First-principles data

Compound & Case & Method & Remark & Shortest cell edge in the pseudocubic setting [Å] & Intermediate-length cell edge in the pseudocubic setting [Å] & Longest edge of the pseudocubic cell [Å] \\
\hline
Pca2₁ HfO$_{2}$ with 3.12% Be on cation sites, compensated by vacancies on 1.56% of O sites & epitaxial constraint: polar phase (111), biaxial strain +2%, orientation of lowest energy for this phase, 1 SQS, Hf$_{31}$BeO$_{63}$ & r2SCAN+rVV10 & not checked against measurements & 5.060 & 5.077 & 5.279 \\
Pca2₁ HfO$_{2}$ with 6.25% La on cation sites, compensated by vacancies on 1.56% of O sites & epitaxial constraint: polar phase (001), biaxial strain +2%, orientation of lowest energy for this phase, 1 SQS, Hf$_{30}$La$_{2}$O$_{63}$ & DFT (r2SCAN) & not checked against measurements & 5.009 & 5.158 & 5.387 \\
tetragonal (P42/nmc) HfO$_{2}$:Gd with Gd at a cation-site fraction of 12.5% and compensating V_O at an O-site fraction of 3.12% & epitaxial constraint: polar phase (111), biaxial strain 0%, orientation of lowest energy for this phase, 1 SQS, Hf$_{28}$Gd$_{4}$O$_{62}$ & DFT (PBEsol) & not checked against measurements; the tetragonal cell is distorted, and is tetragonal only on average & 5.122 & 5.124 & 5.126 \\